First-principles data

With DFT (LDA), we obtain for a (001) film of YAgS2 (roughly 12 angstroms thick, using the ordered phase's crystallographic axes, outermost sulfur atoms replaced by tellurium) an electron affinity of 4.19 eV.